DD-PBE0 on HSE06 geometries predicts that S on N's site next to a vacancy of B in BN (F-43m) (charge +1, spin 1/2, about Cs symmetry, nucleus: B with 4 N at 1.53 to 1.56 Å, 1.53 Å from the atom with the most spin, mean of 2 alike) (remark: may be spin-contaminated) has an isotropic ¹¹B hyperfine coupling a of -17.3 MHz, an axial ¹¹B hyperfine coupling b (A∥ = a + 2b) of 2.19 MHz, a quadrupole coupling eQVzz/h of ¹¹B of -0.18 MHz and a net spin on the atom (in its Voronoi cell) of -0.007 electrons.